formula & space group & method & result \\
\hline
Nb$_{4}$Ni$_{2}$N & Fd-3m & r²SCAN & Drude plasma frequency 2.0 eV; rms electron speed at E$_{F}$ 0.20 ×10⁶ m/s; ω$_{log}$ 20 meV; Allen–Dynes root-mean-square phonon frequency ω$_{2}$ 24 meV; product λ⟨ω²⟩ of electron-phonon coupling strength and mean-square phonon energy 190 meV²; phonon energy ħω where cumulative λ(ω) reaches λ/2 20 meV \\
Dy$_{3}$BeCrS$_{7}$ & P6$_{3}$ & r²SCAN & rms displacement of Dy along c at 298 K 0.088 angstrom; u$_{rms}$,⊥c(Dy, 298 K) 0.088 angstrom; rms displacement of Be along c at 298 K 0.087 angstrom; u$_{rms}$,⊥c(Be, 298 K) 0.098 angstrom; rms displacement of Cr along c at 298 K 0.074 angstrom; u$_{rms}$,⊥c(Cr, 298 K) 0.075 angstrom \\